First-principles data

Crystal  Space group  Theory  Calculated band gap Eg [eV]  expt.
Ca2PN3  #64  HSE06  3.90  -
ZrI2Cl  #59  HSE06  0.77  -
Pd3B  #62  r2SCAN  0.00  band gap = 0 eV (metallic, no gap)
La6O5I6  Pmm2  HSE06  1.19  -